Calculated properties

[HSEsol] tetragonal MgZrRh in P4/nmm: theoretical band gap Eg = 0.0 eV
[GW (G0W0 from PBEsol)] monoclinic ZnCdGa4O8 in C2/m, strained +3.6% in shear between [001] and [010]: theoretical band gap Eg = 2.5 eV